Task: estimate the PBE result for ZrGeO₄ (100) (space group I-4m2, #119) (5.7 Å thick film).
Answer: ionization potential 6.34 eV

Task: estimate the PBEsol result for wurtzite InAs (10-10) (11.1 Å thick film).
Answer: ionization potential 4.87 eV
When InAs (F-43m) is measured, the ionisation energy is 5.3 eV (photoemission threshold).

Q: What does HSE06@PBE give for cubic CdF₂ (111) (12.7 Å thick film)?
A: The ionization potential is 9.99 eV.
In experiments on CdF2 (Fm-3m), the ionisation energy is 11.7 eV (photoemission threshold, UPS).

Task: estimate the optB88-vdW result for ZnBaOS (100) (space group Cmcm, #63) (5.9 Å thick film).
Answer: ionization potential 4.36 eV

Q: What does PBE give for Sn₂KAsBr₂ (11-20) (space group P-6m2, #187) (6.3 Å thick film)?
A: The ionization potential is 4.35 eV.

Task: estimate the PBEsol result for wurtzite CuI (10-10) (14.5 Å thick film).
Answer: ionization potential 4.64 eV
In the lab, CuI (F-43m) shows an ionisation energy of 6 eV (photoemission threshold).

Q: What does PBE give for the (110) surface of MgHfN2 (space group I-42d) (3.4 Å film)?
A: The ionization potential is 3.93 eV.

Task: estimate the PBE result for Al₄SiO₈ (001) (space group C2/m, #12) (7.4 Å thick film).
Answer: ionization potential 6.51 eV

Task: estimate the r²SCAN+rVV10 result for a sheet of ordered WTe₁.₅S₀.₅ (space group Cm, #8) (2-layer-thick film) (remark: doubtful).
Answer: ionization potential 4.95 eV

Q: What does AM05 give for Ga₂InP₃ (10-10) (space group P6₃mc, #186) (3.4 Å thick film)?
A: The ionization potential is 5.20 eV.

Task: estimate the PW91 result for the (11-20) surface of Pb4C3Ge (space group P3m1) (9.8 Å film).
Answer: ionization potential 4.23 eV

Q: What does HSE06@PBE give for the (110) surface of orthorhombic tridymite (SiO₂) (space group C222₁, #20) (13.2 Å thick film)?
A: The ionization potential is 7.89 eV.
In experiments on SiO2 (amorphous), the ionisation energy is 9.4 eV.